Compound	Symmetry	Case	Functional	Remark	Result
Si2 V1 Zr2	P4/mbm	-	GGA-PBEsol	-	power reflection coefficient at 589 nm 49.32 %; refractive index n (λ = 589 nm) 3.236; optical constant k at λ = 589 nm 2.756; refractive index n (λ = 193 nm) 2.171; optical constant k at λ = 193 nm 2.570
Pb4Ge3Sn	Cmm2	-	GGA-PBEsol	-	power reflection coefficient at 589 nm 51.28 %; refractive index n (λ = 589 nm) 4.197; optical constant k at λ = 589 nm 2.729; refractive index n (λ = 193 nm) 0.668; optical constant k at λ = 193 nm 1.864
B2 Ni3 Pt2	C2/m	under 4.5 GPa	GGA-PBEsol	-	power reflection coefficient at 589 nm 60.13 %; refractive index n (λ = 589 nm) 2.549; optical constant k at λ = 589 nm 3.603; refractive index n (λ = 193 nm) 1.959; optical constant k at λ = 193 nm 1.684
Pb2 Se4 Sn1 Zn1	P4/mmm	-	r²SCAN	-	power reflection coefficient at 589 nm 52.94 %; refractive index n (λ = 589 nm) 5.085; optical constant k at λ = 589 nm 2.489; refractive index n (λ = 193 nm) 1.023; optical constant k at λ = 193 nm 1.650
MgHg5SeTe5	P3m1	-1.5% uniaxial strain along [1-100]	r²SCAN	doubtful: the k-mesh, or the interpolation on it, may be too coarse	power reflection coefficient at 589 nm 36.96 %; refractive index n (λ = 589 nm) 3.431; optical constant k at λ = 589 nm 1.462
Ba1 O6 Sb4	P4/mmm	-	r2SCAN+rVV10	doubtful	power reflection coefficient at 589 nm 28.67 %; refractive index n (λ = 589 nm) 2.642; optical constant k at λ = 589 nm 1.246
Mg1 Se4 Sn2 Sr1	Cmmm	(100)-plane biaxial strain: -1.5%	GGA-PBEsol	-	power reflection coefficient at 589 nm 50.94 %; refractive index n (λ = 589 nm) 3.382; optical constant k at λ = 589 nm 2.894; refractive index n (λ = 193 nm) 1.524; optical constant k at λ = 193 nm 2.029
Pb3 Pt4 Y2 Zn1	P-4m2	-	GGA-PBEsol	-	power reflection coefficient at 589 nm 58.41 %; refractive index n (λ = 589 nm) 2.836; optical constant k at λ = 589 nm 3.544; refractive index n (λ = 193 nm) 1.391; optical constant k at λ = 193 nm 2.099